Calculated properties

Within r2SCAN+rVV10, C₂H₂Cl₄ in P2₁/c (pressure: 1.5 GPa) is found to have a volume per atom of 15.8 Å^3/atom.